## Pd$_{6}$In$_{3}$Mg$_{2}$Ga (Cmmm, no. 65)
GGA-PBEsol results
K$_{0}$: 130 GPa

## SrLaZn$_{2}$Sb$_{2}$ (P-3m1, no. 164)
HSE results
density of states N(E) averaged over approximately E$_{F}$ ± 0.2 eV: 0.461 states/eV per atom

## MgTaCo$_{2}$ (P4/mmm, no. 123), -0.8% biaxial strain in the (001) plane
r2SCAN+rVV10 results
atomic volume: 14.0 Å^3/atom

## CdInBiTe (R3m, no. 160)
r²SCAN results
atomic volume: 37.0 Å^3/atom

## Cs2PuCl6 (P-3m1), +2.4% biaxial strain in the (11-20) plane, other dimensions held
GGA-PBEsol results
net magnetic moment μ: 0.44 Bohr magnetons per atom

## TiPdAu (I4mm, no. 107), -0.5% biaxial strain in the (110) plane
r²SCAN results
(110) out-of-plane strain: 0.331 %

## Y$_{2}$CN$_{2}$O$_{2}$ (P6$_{3}$/mmc, no. 194), +2.25% uniaxial strain along [0001], other dimensions held
r²SCAN results
avg. NN distance r$_{NN}$: 1.801 angstrom
shortest center-to-vertex distance in the O coordination polyhedron: 2.229 angstrom
longest O–X distance (X = first-shell neighbor): 2.346 angstrom

## VTaCSe$_{2}$ (P3m1, no. 156)
PBEsol+DMFT results
max. long-lived d moment (PM state): 0.104 Bohr magnetons
maximum instantaneous local moment of a d shell: 1.784 Bohr magnetons
quasiparticle mass renormalisation: 1.123

## La6IrO12 (R-3), +0.8% uniaxial strain along [0001]
MACE-MPA-0+D3(BJ) (machine-learned potential) results
strain energy: 0.431 meV/atom
uniaxial stress (tension positive): 1.070 GPa

## As$_{2}$SeSBr$_{2}$ (Pm, no. 6)
RPA@r2SCAN results
ΔH$_{mix}$ relative to AsSeBr (P21/m) and AsSBr (P21/m): 3.004 meV/atom

## BaLaZn$_{2}$Sn$_{2}$ (P-3m1, no. 164), on the lattice of BaSrZn2Sn2
r²SCAN results
density of states N(E) averaged over approximately E$_{F}$ ± 0.2 eV: 0.427 states/eV per atom
Drude ħω_p (rms average over x, y and z): 2.179 eV
ħω_p,ab: 2.656 eV
orientationally averaged ρλ figure of merit: 34.28 10⁻¹⁶ Ω m²
ρ$_{0λ}$ within the basal plane: 23.17 10⁻¹⁶ Ω m²

## Ge2Sn2SSe3 (Pmm2)
r²SCAN results
crystal density: 5.417 g/cc
avg. NN distance r$_{NN}$: 2.679 angstrom
unit-cell edge length a: 3.987 angstrom
lattice parameter b: 5.815 angstrom
lattice parameter c: 8.616 angstrom
average distance from the Ge site to its 6 nearest neighbors: 2.893 angstrom

## MgHg2STe2 (P3m1)
GGA-PBEsol results
atomic volume: 30.5 Å^3/atom

## W3MoS3Se5 (P3m1), +1% biaxial strain in the (0001) plane
PET-OMAD-S+D3(BJ) (machine-learned potential) results
strain energy: 3.069 meV/atom
mean in-plane stress (negative in compression): 2.700 GPa

## MgLaIr2Ge2 (P-3m1)
GGA-PBEsol results
bulk resistivity at room temperature: 32.1 micro-ohm cm

## CdAs2 (I4122)
BLYP+D3(BJ)-ATM results
remark: doubtful: the gap is so narrow that the bands may be crossed or inverted
calculated direct band gap: 0.800 eV

## Ca$_{2}$SbF (Pmmn, no. 59)
PET-MAD-S 1.6 (machine-learned potential) results
atomic volume: 25.5 Å^3/atom

## Li$_{3}$Ag$_{2}$AuF$_{6}$ (C2/m, no. 12)
HISS+SOC results
θ$_{D}$ from elastic constants: 240.7 K

## Sc$_{2}$NiAg (P4/mmm, no. 123)
GGA-PBEsol results
density of states N(E) averaged over approximately E$_{F}$ ± 0.2 eV: 0.774 states/eV per atom
average Fermi velocity: 4.401 10⁵ m/s

## ordered Cs$_{0.5}$Rb$_{0.5}$Se (Pmc2$_{1}$, no. 26)
PET-OMAD-S+D3(BJ) (machine-learned potential) results
enthalpy of formation: -0.99 eV/atom

## Cd$_{2}$HgMgS$_{4}$ (R3m, no. 160)
r²SCAN results
atomic volume: 24.9 Å^3/atom

## ordered InP$_{0.5}$Sb$_{0.5}$ (R3m, no. 160)
r2SCAN+rVV10 results
atomic volume: 29.9 Å^3/atom

## Sc$_{2}$NbZn (P4/mmm, no. 123)
GGA-PBEsol results
remark: without LO-TO splitting
highest Γ-point phonon frequency: 228 cm⁻¹

## Ag4Ti2SeSTe4 (Cm)
GGA-PBEsol results
Hill shear modulus: 7.85 GPa
VRH Young's modulus: 21.89 GPa
highest Gamma-point phonon wavenumber of the calculated cell: 368.1 cm⁻¹
Poisson's ratio (Hill): 0.394
longitudinal wave velocity of the polycrystalline aggregate: 2.752 km s⁻¹
polycrystalline transverse sound velocity: 1.152 km s⁻¹

## Ag$_{2}$LaPtGa (I4mm, no. 107)
HSE results
density of states N(E) averaged over approximately E$_{F}$ ± 0.2 eV: 0.334 states/eV per atom

## Pb$_{5}$SnS$_{2}$Te$_{4}$ (Pm, no. 6), -1.2% biaxial strain in the (100) plane
PET-OMAD-S (machine-learned potential) results
lowest zone-center optical phonon frequency (negative if imaginary): 27.22 cm⁻¹

## Mg3Zn3S2Se2Te2 (P1)
r2SCAN+D3(BJ) results
electron band mass: 0.19 mₑ

## SrSnF$_{6}$ (R-3, no. 148)
SOGGA11 results
remark: doubtful; without LO-TO splitting
highest Γ-point phonon frequency: 523 cm⁻¹

## Al$_{3}$AsSb$_{2}$ (P3m1, no. 156)
WC results
electron band mass: 0.09 mₑ

## SrGa4O7 (C2/c), -0.8% uniaxial strain along [001]
HSE results
lowest zone-center optical phonon frequency (negative if imaginary): 75.23 cm⁻¹

## Te (tellurium) (P3$_{1}$21, no. 152), +1% uniaxial strain along [0001]
HSE results
calculated direct band gap: 0.970 eV
observed: unstrained Te (hexagonal, P3121): band gap 0.34 eV

## CsK2TlCl4 (P2/m)
r2SCAN+D4 results
static dielectric constant κ: 9.6